DFT results

| compound | symmetry | theory | result |
|---|---|---|---|
| In2TeMoO8 | Cmmm | DFT-PBEsol | Hill-averaged shear modulus G$_H$ 72.56 GPa; Young's modulus (Voigt–Reuss–Hill average) 188.4 GPa; ν$_H$ 0.298; longitudinal wave velocity of the polycrystalline aggregate 6.273 km/s; speed of sound (shear waves, polycrystal) 3.364 km/s; elastic Debye temperature θ$_D$ 481.4 K |
| Bi1 La1 O4 | C2/c, #15 | DFT-PBEsol | Hill-averaged shear modulus G$_H$ 52.83 GPa; Young's modulus (Voigt–Reuss–Hill average) 138.1 GPa; ν$_H$ 0.307; longitudinal wave velocity of the polycrystalline aggregate 4.939 km/s; speed of sound (shear waves, polycrystal) 2.606 km/s |